Q: What does r2SCAN meta-GGA give for a (100)-oriented CaPdIn surface in Pnma, No. 62 (top layer Ca, then In)?
A: The direction-averaged surface stress (tensile positive) is 0.9 N/m.